Computed values

Sn2Fe5HfGe2 [Cm] (+2% equibiaxial strain in (100)) was studied in PET-OMat-S (machine-learned potential), where its energy difference ΔE with respect to the unstrained lattice equals 8.161 meV/atom and its mean biaxial stress (tension positive) equals 3.861 GPa.

Within DFT (PBEsol), HfZr2NbO8 [P-4m2] (-1.5% biaxial strain in the (110) plane) is found to have an energy difference ΔE with respect to the unstrained lattice of 7.019 meV/atom and a mean biaxial stress (tension positive) of -6.839 GPa.

Ba2ZrPbO6 [P4/mmm] (+0.5% biaxial strain in the (110) plane) was studied in vdW-DF-C09, where its energy difference ΔE with respect to the unstrained lattice equals 0.743 meV/atom and its mean biaxial stress (tension positive) equals 1.500 GPa.

SnSiO4 [Cmmm] (uniaxial [100] strain of +1%, laterally clamped) was studied in r2SCAN meta-GGA, where its energy difference ΔE with respect to the unstrained lattice equals 1.458 meV/atom and its axial stress under uniaxial loading (tensile positive) equals 5.372 GPa.

Within PET-OMAD-S (machine-learned potential), Sn2Pb2SeSTe2 [Pm] (+1% equibiaxial strain in (001), other strain components zero) is found to have an energy difference ΔE with respect to the unstrained lattice of 1.599 meV/atom and a mean biaxial stress (tension positive) of 0.811 GPa.

Fe3Ni5Zn2 [P4/mmm] (+1.5% biaxial strain in the (001) plane, other dimensions held) was studied in PET-OMat-S (machine-learned potential), where its energy difference ΔE with respect to the unstrained lattice equals 5.186 meV/atom and its mean biaxial stress (tension positive) equals 4.641 GPa.

Within DFT (PBEsol), CsNaGeCl6 [F-43m] (+0.8% equibiaxial strain in (110)) is found to have an energy difference ΔE with respect to the unstrained lattice of 0.005 meV/atom and a mean biaxial stress (tension positive) of 0.218 GPa.

Within PET-MAD-S 1.6 (machine-learned potential), ZrHfSi2O8 [I-4m2] (-2.4% uniaxial strain parallel to [100]) is found to have an energy difference ΔE with respect to the unstrained lattice of 7.758 meV/atom and an axial stress under uniaxial loading (tensile positive) of -9.749 GPa.

Within AM05, SnSi7 [Pm] (+1.5% equibiaxial strain in (100)) is found to have an energy difference ΔE with respect to the unstrained lattice of 5.768 meV/atom and a mean biaxial stress (tension positive) of 2.830 GPa.

Zr2SrBaO6 [P4/mmm] (-1.6% equibiaxial strain in (110)) was studied in DFT (PBE) (remark: doubtful), where its energy difference ΔE with respect to the unstrained lattice equals 7.687 meV/atom.

Within MACE-MPA-0 (machine-learned potential), Co4B3 [C2/c] (+3% equibiaxial strain in (100), other strain components zero) is found to have an energy difference ΔE with respect to the unstrained lattice of 23.17 meV/atom and a mean biaxial stress (tension positive) of 13.59 GPa.

Within DFT-LDA, ZrTiSe4 [I-4m2] (+1.5% biaxial strain in the (001) plane) is found to have an energy difference ΔE with respect to the unstrained lattice of 6.141 meV/atom and a mean biaxial stress (tension positive) of 2.912 GPa.

Within DFT-LDA, In2AsSb [P-4m2] (-1.5% biaxial strain in the (100) plane) is found to have an energy difference ΔE with respect to the unstrained lattice of 4.200 meV/atom and a mean biaxial stress (tension positive) of -1.499 GPa.

Cu2AuAgLa4Se8 [P2] (-1.5% uniaxial strain parallel to [010]) was studied in PET-OMat-S (machine-learned potential), where its energy difference ΔE with respect to the unstrained lattice equals 0.580 meV/atom and its axial stress under uniaxial loading (tensile positive) equals -0.510 GPa.

Within DFT (PBE), HfZrPb2O6 [Pmm2] (-1.6% uniaxial strain parallel to [001]) is found to have an energy difference ΔE with respect to the unstrained lattice of 1.702 meV/atom and an axial stress under uniaxial loading (tensile positive) of -2.303 GPa.

Ge2Sb2Se2Te3 [Cm] (+4.5% equibiaxial strain in (001), other strain components zero) was studied in DFT (PBE), where its energy difference ΔE with respect to the unstrained lattice equals 25.25 meV/atom and its mean biaxial stress (tension positive) equals 2.557 GPa.

Within non-SCC DFTB (tight binding), α-cristobalite SiO2 (+2% uniaxial strain parallel to [001]) is found to have an energy difference ΔE with respect to the unstrained lattice of 0.641 meV/atom and an axial stress under uniaxial loading (tensile positive) of 0.762 GPa.

B20 CoSi [P213] (-1% biaxial strain in the (001) plane) was studied in PET-MAD-S 1.6 (machine-learned potential), where its energy difference ΔE with respect to the unstrained lattice equals 2.640 meV/atom and its mean biaxial stress (tension positive) equals -4.168 GPa.

AlH3 [R-3c] (-2.4% biaxial strain in the (0001) plane) was studied in r2SCAN meta-GGA, where its energy difference ΔE with respect to the unstrained lattice equals 2.605 meV/atom and its mean biaxial stress (tension positive) equals -1.886 GPa.

Within DFT (PBEsol), MgCdZn4O6 [P2/m] (+1.6% biaxial strain in the (001) plane) is found to have an energy difference ΔE with respect to the unstrained lattice of 4.560 meV/atom and a mean biaxial stress (tension positive) of 4.569 GPa.

cuprite Cu2O (+1.2% equibiaxial strain in (111)) was studied in DFT (PBE), where its energy difference ΔE with respect to the unstrained lattice equals 0.510 meV/atom and its mean biaxial stress (tension positive) equals 0.570 GPa.

C2Si [P3m1] (-1.2% biaxial strain in the (0001) plane) was studied in non-SCC DFTB (tight binding), where its energy difference ΔE with respect to the unstrained lattice equals 5.343 meV/atom and its mean biaxial stress (tension positive) equals -7.947 GPa.

A 2D sheet of Mo2Te3S (under an in-plane biaxial strain of +2.4%) was studied in Stillinger-Weber (force field), where its energy difference ΔE with respect to the unstrained lattice equals 12.02 meV/atom and its mean in-plane 2D stress (positive = tensile) equals 2.181 N/m.

NiCo3Si8 [C2/m] (-1% uniaxial strain parallel to [010]) was studied in PET-OMAD-S (machine-learned potential), where its energy difference ΔE with respect to the unstrained lattice equals 0.914 meV/atom and its axial stress under uniaxial loading (tensile positive) equals -2.253 GPa.

GeSi5N8 [Pm] (+1.6% equibiaxial strain in (001)) was studied in GFN1-xTB (tight binding), where its energy difference ΔE with respect to the unstrained lattice equals 5.869 meV/atom and its mean biaxial stress (tension positive) equals 4.989 GPa.

Al2YLaO6 [R32] (+2% equibiaxial strain in (0001), other strain components zero) was studied in PET-MAD-S 1.6 (machine-learned potential), where its energy difference ΔE with respect to the unstrained lattice equals 12.38 meV/atom and its mean biaxial stress (tension positive) equals 9.068 GPa.

MoW2S6 [P3m1] (+3% equibiaxial strain in (0001), other strain components zero) was studied in r²SCAN+D3(BJ), where its energy difference ΔE with respect to the unstrained lattice equals 29.54 meV/atom and its mean biaxial stress (tension positive) equals 8.298 GPa.

A 2D sheet of MoWSe4 (uniaxially strained by +1.6% along a shortest lattice vector) was studied in PET-OMat-S (machine-learned potential), where its energy difference ΔE with respect to the unstrained lattice equals 2.331 meV/atom and its uniaxial stress (tension positive) equals 1.436 N/m.

Within PET-OMAD-S (machine-learned potential), Cs2PbSnI6 [P4/m] (-3% biaxial strain in the (001) plane, other dimensions held) is found to have an energy difference ΔE with respect to the unstrained lattice of 10.44 meV/atom and a mean biaxial stress (tension positive) of -1.331 GPa.

SnSi5Ge6 [Pmm2] (-1.5% uniaxial strain along [100], other dimensions held) was studied in DFT (PBEsol), where its energy difference ΔE with respect to the unstrained lattice equals 2.550 meV/atom and its axial stress under uniaxial loading (tensile positive) equals -2.322 GPa.

KTaO3 [Pm-3m] (-1.6% biaxial strain in the (001) plane) was studied in DFT (PBE), where its energy difference ΔE with respect to the unstrained lattice equals 9.926 meV/atom and its mean biaxial stress (tension positive) equals -8.136 GPa.

Sn7Ge [P-43m] (+0.75% equibiaxial strain in (110)) was studied in GFN1-xTB (tight binding), where its energy difference ΔE with respect to the unstrained lattice equals 1.146 meV/atom and its mean biaxial stress (tension positive) equals 0.685 GPa.